Compound & Symmetry & Functional & Remark & net magnetic moment μ [Bohr magnetons per atom] \\
\hline
Mn(AsF6)2 & P21 & r2SCAN+U+rVV10 & the magnetic order is undecided & 0.33 \\
Rb3W2O8 & P2/c & r2SCAN meta-GGA & the magnetic order is undecided & 0.08 \\
MgSc2Se4 & Cmcm, orthorhombic & r2SCAN meta-GGA & - & 0.00 \\
Mg8Rh5 & Fd-3m, cubic & r2SCAN meta-GGA & - & 0.00 \\
MgCdZn2Te4 & I-42m, tetragonal & r2SCAN meta-GGA & - & 0.00 \\
Si2SeS3 & I4_1/acd, tetragonal & r2SCAN meta-GGA & - & 0.00 \\
AgBi2Te4 & C2/m, monoclinic & r2SCAN+rVV10 & - & 0.00 \\
Mg11Al6Ti6O32 & R-3m & HSE06 hybrid DFT & - & 0.00 \\
Ba4SrNiBi2 & Pbam, orthorhombic & r2SCAN+rVV10 & the magnetic order is undecided & 0.11 \\
In3AlAs4 & R3m & HSE06 hybrid DFT & - & 0.00 \\
CaAl2O4 & P21/m & PBE0 & - & 0.00 \\
SnB4O7 & Cc, monoclinic & r2SCAN meta-GGA & - & 0.00 \\
CuAu-ordered AgInS2 & - & r2SCAN+rVV10 & - & 0.00 \\
Ca7Ta16PoO48 & I-42m, tetragonal & r2SCANh & - & 0.00 \\
K2Zn13Te14 & Cmm2, orthorhombic & r2SCAN+rVV10 & - & 0.00 \\
Mg6Zn14MoTe3O32 & C2 & HSE06 hybrid DFT & - & 0.00 \\